r²SCAN+rVV10 run on Ga15P5Se11 (Cm) finished: density = 4.82 g/cm³, cohesive energy = 3.60 eV/atom
perturbation theory (r²SCAN) run on Pb2S5 (C2), temperature: 300, bands: hse06, carriers: holes, doping: 19 finished: electronic permittivity, as AMSET was given it = 8.9
r²SCAN+rVV10 run on Al5Se8 (R-3m) finished: density = 4.50 g/cm³, energy above competing phases = 105 meV/atom, cohesive energy = 3.96 eV/atom, states at Fermi level = 0.49 per eV per atom
r2SCAN run on Rh4AgIn5 (P3m1) finished: volume = 18.9 Å³/atom
r²SCAN+D4 run on HfCl (P4/nmm) finished: net magnetic moment = 0.00 μB/atom
Boltzmann equation in r²SCAN+rVV10 run on MgTe (magnesium telluride) (P6_3/mmc), temperature: 300 finished: mean lattice thermal conductivity at 300 K by the Boltzmann equation in r2SCAN = 2.31 W/(m K), lattice thermal conductivity in its worst direction at 300 K by the Boltzmann equation in r2SCAN = 2.17 W/(m K), ratio of the best direction's lattice thermal conductivity to the worst's at 300 K by the Boltzmann equation in r2SCAN = 1.19, mean width of the phonons, as a share of their frequency, at 300 K by the Boltzmann equation in r2SCAN = 5.41 %, share of the lattice thermal conductivity that is tunnelling between modes at 300 K by the Boltzmann equation in r2SCAN = 8.41 %
r²SCAN+U run on CuO4PbSiTl (P2_1) finished: shear modulus = 13 GPa, Young's modulus = 33 GPa
r²SCAN+U run on CrO2 (chromium dioxide) (Pbcn) finished: density = 4.96 g/cm³, energy above competing phases = 35 meV/atom, states at Fermi level = 0.21 per eV per atom; vs measured: CrO2 (rutile, P42/mnm): density = 4.83 g/cm³
r²SCAN+U run on Fe2O4Sr (P2_1) finished: computed band gap = 3.49 eV
r²SCAN+rVV10 run on SSc4Se3 (R-3m) finished: volume = 19.5 Å³/atom
HSE06 run on HgMg3Po4 (P-43m) finished: computed least direct gap = 0.89 eV
r2SCAN run on K2LiO4V (Cmc2_1) finished: net magnetic moment = 0.00 μB/atom